Calculated properties

Q: What does WC give for ilmenite-type MgSnO3?
A: The electron effective mass is 0.28 mₑ.

Q: What does PET-OMat-S (machine-learned potential) give for the (100) surface of Ga2AlAs3 (space group Imm2) (10.2 Å film)?
A: The surface energy per unit area is 0.6 J m⁻².